| Crystal | Case | Method | Remark | NQCC C_Q for ¹⁷O [MHz] |
|---|---|---|---|---|
| InGaZnO4 in the amorphous phase | O atom (bonded to 1 In, 1 Ga and 2 Zn at 1.92 to 2.18 Å), no defects, quench #8 | r²SCAN with semicore states | such values missed their lab check; a learned potential made the glass | 3.22 |